DFT results

compound	system	method	remark	isotropic 17O hyperfine parameter at the most spin-polarized atom in charge state +1 [MHz]
interstitial O near the orthorhombic HfO₂(100)/amorphous SiO₂ interface	0.1 Å into the orthorhombic HfO2 from interface 1, bonded to 4 Hf at charge +1, bonded to 3 Hf at charge -2	HSE06	one site in one model; the defect moves or rebonds away from this site; this method missed its lab check	-47.9